[HSE06] BaRb2P2O7 in R-3m, #166: calculated smallest direct band-gap energy E_g,dir = 5.76 eV, calculated density = 3.45 g/cc, decomposition energy ΔE_d (compound minus competing phases) = 33 meV atom⁻¹